1. Ga7Te10 (space group R32, No. 155), electrons: DFT-HSE06 thermopower S with 1e+18 carriers/cm³ at 900 K -724 uV/K, thermopower S with 1e+19 carriers/cm³ at 900 K -527 uV/K, thermopower S with 1e+20 carriers/cm³ at 900 K -329 uV/K, thermopower S with 1e+21 carriers/cm³ at 900 K -130 uV/K
2. spinel magnesium scandium sulfide, electrons: HSE06 + spin-orbit coupling thermopower S with 1e+18 carriers/cm³ at 900 K -630 uV/K, thermopower S with 1e+19 carriers/cm³ at 900 K -434 uV/K, thermopower S with 1e+20 carriers/cm³ at 900 K -254 uV/K, thermopower S with 1e+21 carriers/cm³ at 900 K -121 uV/K
3. Ag2MgGeS4 (space group I-4, No. 82), electrons: r²SCAN + spin-orbit coupling thermopower S with 1e+18 carriers/cm³ at 900 K -460 uV/K, thermopower S with 1e+19 carriers/cm³ at 900 K -268 uV/K, thermopower S with 1e+20 carriers/cm³ at 900 K -120 uV/K
4. TmMgGa (space group P-62m, No. 189), electrons: DFT-HSE06 thermopower S with 1e+18 carriers/cm³ at 900 K -36 uV/K, thermopower S with 1e+19 carriers/cm³ at 900 K -36 uV/K, thermopower S with 1e+20 carriers/cm³ at 900 K -38 uV/K, thermopower S with 1e+21 carriers/cm³ at 900 K -46 uV/K
5. silver orthotellurate (space group R-3, No. 148), holes: HSE06 + spin-orbit coupling thermopower S with 1e+18 carriers/cm³ at 900 K 667 uV/K, thermopower S with 1e+19 carriers/cm³ at 900 K 600 uV/K, thermopower S with 1e+20 carriers/cm³ at 900 K 403 uV/K, thermopower S with 1e+21 carriers/cm³ at 900 K 203 uV/K
6. Cs2BeF4 (space group Pnma), electrons: HSE06 + spin-orbit coupling thermopower S with 1e+18 carriers/cm³ at 900 K -536 uV/K, thermopower S with 1e+19 carriers/cm³ at 900 K -339 uV/K, thermopower S with 1e+20 carriers/cm³ at 900 K -158 uV/K
7. Cu4TiSe4 (space group I-42m), holes: HSE06 + spin-orbit coupling thermopower S with 1e+18 carriers/cm³ at 900 K 792 uV/K, thermopower S with 1e+19 carriers/cm³ at 900 K 594 uV/K, thermopower S with 1e+20 carriers/cm³ at 900 K 397 uV/K, thermopower S with 1e+21 carriers/cm³ at 900 K 213 uV/K
8. ErB2C2 (space group P4/mbm), electrons: DFT-HSE06 thermopower S with 1e+18 carriers/cm³ at 900 K -12 uV/K, thermopower S with 1e+19 carriers/cm³ at 900 K -12 uV/K, thermopower S with 1e+20 carriers/cm³ at 900 K -12 uV/K, thermopower S with 1e+21 carriers/cm³ at 900 K -11 uV/K
9. SrSnOTe (space group Pnma, No. 62), holes: HSE06 + spin-orbit coupling thermopower S with 1e+18 carriers/cm³ at 900 K 606 uV/K, thermopower S with 1e+19 carriers/cm³ at 900 K 409 uV/K, thermopower S with 1e+20 carriers/cm³ at 900 K 218 uV/K, thermopower S with 1e+21 carriers/cm³ at 900 K 62 uV/K
10. SrHgO2 (space group R-3m, No. 166), electrons: r²SCAN + spin-orbit coupling thermopower S with 1e+18 carriers/cm³ at 900 K -685 uV/K, thermopower S with 1e+19 carriers/cm³ at 900 K -488 uV/K, thermopower S with 1e+20 carriers/cm³ at 900 K -303 uV/K, thermopower S with 1e+21 carriers/cm³ at 900 K -161 uV/K
11. Cu2CdGeTe2S2 (space group Fmm2, No. 42), holes: HSE06 + spin-orbit coupling thermopower S with 1e+18 carriers/cm³ at 900 K 244 uV/K, thermopower S with 1e+19 carriers/cm³ at 900 K 479 uV/K, thermopower S with 1e+20 carriers/cm³ at 900 K 300 uV/K, thermopower S with 1e+21 carriers/cm³ at 900 K 136 uV/K
12. PaCl5 (space group C2/c), holes: r²SCAN + spin-orbit coupling thermopower S with 1e+18 carriers/cm³ at 900 K 803 uV/K, thermopower S with 1e+19 carriers/cm³ at 900 K 604 uV/K, thermopower S with 1e+20 carriers/cm³ at 900 K 407 uV/K, thermopower S with 1e+21 carriers/cm³ at 900 K 215 uV/K